First-principles data

We ran WC+SOC on a (001)-cut slab of Au2Al (about 11 Å thick) and found that its density of states within about 0.2 eV of the Fermi energy is 0.315 states/eV per atom.
We ran hybrid DFT (HSE06) on ZrTiPt2Si2 in Pmc21 (remark: doubtful: it includes the strain energy of another functional's geometry) and found that its formation energy per atom is -1.23 eV/atom.